Simulation summary

W4Ta7Mo5 [P-43m]; DFT-LDA (remark: doubtful: it includes the strain energy of another functional's geometry); ΔH_mix relative to WMo3 (Fm-3m) and WTa3 (Fm-3m): -122.3 meV/atom